Simulation summary

At the DFT-PBEsol level, CsYBiH (P3m1) shows a Voigt–Reuss–Hill shear modulus of 5.58 GPa, a polycrystalline Young's modulus (Hill) of 14.96 GPa, a C11 of 29.75 GPa, a C12 of 18.72 GPa and a C13 of 11.70 GPa.

According to DFT-PBEsol, MgGa2SiN4 (I-42m) (-3% biaxial strain in the (001) plane) has a mean atomic volume of 11 A^3/atom.

At the hybrid DFT (HSE06) level, NbPt2 (Immm) (+1.6% (001) biaxial strain, out-of-plane dimension fixed) shows a calculated bandgap of 0.0 eV.

At the DFT (r2SCAN) level, TiAsH (F-43m) (remark: doubtful) shows a lowest zone-center optical phonon frequency (negative if imaginary) of -501.4 cm-1.